At the the Bethe-Salpeter equation for an X-ray absorption spectrum (on r²SCAN's bands) level, beta-BaZrF$_{6}$ (remark: at one of F's 2 sites) shows a BSE absorption cross-section at the first F K-edge peak of 0.67 Mb.
At the the Bethe-Salpeter equation for an X-ray absorption spectrum (on r²SCAN's bands) level, perfluoropentacene (C$_{22}$F$_{14}$) (remark: at one of F's 7 sites) shows a BSE absorption cross-section at the first F K-edge peak of 0.45 Mb.
According to the Bethe-Salpeter equation for an X-ray absorption spectrum (on r²SCAN's bands), monoclinic CsSO$_{3}$F (space group P2$_{1}$/c, #14) has a BSE absorption cross-section at the first F K-edge peak of 3.00 Mb.
At the the Bethe-Salpeter equation for an X-ray absorption spectrum (on r²SCAN's bands) level, tetragonal SrCuTeF (space group P4/nmm, #129) shows a BSE absorption cross-section at the first F K-edge peak of 1.41 Mb.
According to the Bethe-Salpeter equation for an X-ray absorption spectrum (on r²SCAN's bands), Rb2PdF6 (space group P63mc) (remark: at one of F's 2 sites) has a BSE absorption cross-section at the first F K-edge peak of 2.00 Mb.
According to the Bethe-Salpeter equation for an X-ray absorption spectrum (on r²SCAN's bands), monoclinic LiSO$_{3}$F (space group C2/m, #12) has a BSE absorption cross-section at the first F K-edge peak of 3.22 Mb.
At the the Bethe-Salpeter equation for an X-ray absorption spectrum (on r²SCAN's bands) level, monoclinic SnS$_{2}$O$_{6}$F$_{2}$ (space group P2$_{1}$/c, #14) (remark: at one of F's 2 sites) shows a BSE absorption cross-section at the first F K-edge peak of 3.15 Mb.
At the the Bethe-Salpeter equation for an X-ray absorption spectrum (on r²SCAN's bands) level, BaCdF4 (space group Cmc21) (remark: at one of F's 4 sites) shows a BSE absorption cross-section at the first F K-edge peak of 1.11 Mb.
According to the Bethe-Salpeter equation for an X-ray absorption spectrum (on r²SCAN's bands), tetragonal PbPdF$_{4}$ (space group I4/mcm, #140) has a BSE absorption cross-section at the first F K-edge peak of 1.13 Mb.
According to the Bethe-Salpeter equation for an X-ray absorption spectrum (on r²SCAN's bands), LiPF6 (space group R-3) has a BSE absorption cross-section at the first F K-edge peak of 1.99 Mb.
At the the Bethe-Salpeter equation for an X-ray absorption spectrum (on r²SCAN's bands) level, triclinic BiClF$_{8}$ (space group P$\bar{1}$, #2) (remark: at one of F's 8 sites) shows a BSE absorption cross-section at the first F K-edge peak of 1.94 Mb.
At the the Bethe-Salpeter equation for an X-ray absorption spectrum (on r²SCAN's bands) level, La(CN2)F (space group Cmcm) shows a BSE absorption cross-section at the first F K-edge peak of 0.90 Mb.